Calculated properties

| crystal | case | functional | remark | result |
|---|---|---|---|---|
| bare Ta(110) slab | O atom (bonded to 3 Ta of the surface) of adsorbed atomic O, coverage = 0.81/nm2 | r²SCAN ΔSCF on r²SCAN+rVV10 geometries | not checked against measurements | shift in O 1s core ionisation energy (binding energy plus adsorbate-free surface work function) relative to oxygen attached to 2 H in H2O gas -4.39 eV; initial-state O 1s binding energy shift (vs. O bound to 2 H in gaseous H2O, work function of the adsorbate-free surface added) 1.43 eV; final-state (FS) term of the O 1s CLS (ref. O bound to 2 H in H2O gas, adsorbate-free surface WF added) -5.82 eV |
| elementary step Rh(acac)(CO)2* → Rh(acac)(CO)* + CO* on the rhodium (211) surface predosed with 5.6 Al per nm² | 1.78 nm² cell, acac: acetylacetonate | harmonic transition-state theory on optB88-vdW//rev-vdW-DF2 | the same calculation in rev-vdW-DF2 missed its lab check on clean surfaces' barriers; it may split as it lands; may be too fast, as any rise to the separated fragments isn't counted | lg(k_fwd/s⁻¹) at 200 °C 10.2; lg(k_fwd/s⁻¹) at 300 °C 10.7; lg(k_fwd/s⁻¹) at 400 °C 11.0 |